{"formula": "Mo2AlSiGe2", "sg": "Amm2", "xc": "WC", "remark": "doubtful: it includes the strain energy of another functional's geometry", "MoAlGe–MoSiGe mixing energy (I4mm endmembers as reference) [meV atom⁻¹]": -14.57}